With GGA-PBEsol, we obtain for ZrNbTi2Si4 (space group Pmm2) (at 2.5 GPa) a longest distance from Nb to its first shell of neighbours of 2.873 Å and a change in volume of -1.778 %.

With GGA-PBEsol, we obtain for HfTaNb2C4 (space group C2/m) (-1% biaxial strain in the (001) plane) a longest distance from Nb to its first shell of neighbours of 2.256 Å and a strain normal to the (001) plane of 0.533 %.

With GGA-PBEsol, we obtain for Nb2PtPdSi2 (space group Pmn21) (+2% biaxial strain in the (001) plane) a longest distance from Nb to its first shell of neighbours of 3.491 Å and a strain normal to the (001) plane of -1.610 %.

With GGA-PBEsol, we obtain for VNbO4 (space group Pc) (+0.8% biaxial strain in the (001) plane) a longest distance from Nb to its first shell of neighbours of 2.082 Å and a strain normal to the (001) plane of -0.688 %.

With GGA-PBEsol, we obtain for HfZr2Nb2N5 (space group Immm) a longest distance from Nb to its first shell of neighbours of 2.241 Å.

With GGA-PBE, we obtain for NbV2In (space group Ama2) (+1.5% biaxial strain in the (001) plane) a longest distance from Nb to its first shell of neighbours of 3.136 Å and a strain normal to the (001) plane of -1.855 %.

Calculations on beta-NbNO (+1.5% uniaxial strain along [001]) with GGA-PBE yield a longest distance from Nb to its first shell of neighbours of 2.230 Å and a mean transverse strain of -0.328 %.

Calculations on NbTi3O8 (space group C2/m) (+2.4% biaxial strain in the (100) plane) with r²SCAN yield a longest distance from Nb to its first shell of neighbours of 2.011 Å and a strain normal to the (100) plane of -2.968 %.

Calculations on TaNb4N5 (space group Cm) (+1.5% biaxial strain in the (001) plane) with r²SCAN yield a longest distance from Nb to its first shell of neighbours of 2.270 Å and a strain normal to the (001) plane of -0.861 %.

Calculations on TaNbP2 (space group Pmm2) (-0.5% biaxial strain in the (010) plane) with r²SCAN yield a longest distance from Nb to its first shell of neighbours of 2.536 Å and a strain normal to the (010) plane of 0.405 %.

Calculations on TiNb5W2C4 (space group Pm) (+1.6% uniaxial strain along [001]) with GGA-PBEsol yield a longest distance from Nb to its first shell of neighbours of 2.233 Å and a mean transverse strain of -0.428 %.

With r²SCAN, we obtain for TiTa2NbO8 (space group Immm) (+2% uniaxial strain along [100]) a longest distance from Nb to its first shell of neighbours of 2.058 Å and a mean transverse strain of -0.716 %.